Si at the Σ9 (221)[1-10] symmetric tilt grain boundary in bcc W, solute coverage 1.11 atoms/nm²
functional: DFT (r2SCAN)
remark: this method missed its lab check
strongest-binding-site segregation energy, relative to the most stable site in bulk W (negative if bound): -2.10 eV